Within GGA-PBE, Ga$_{5}$Al$_{3}$N$_{8}$ in P3m1 is found to have a crystal density of 4.957 g/cm3, an average nearest-neighbor distance ⟨d$_{NN}$⟩ of 1.931 angstrom, a unit-cell edge length a of 3.183 angstrom, a cell parameter along the c axis of 20.67 angstrom and an average distance from the Ga site to its 4 nearest neighbors of 1.961 angstrom.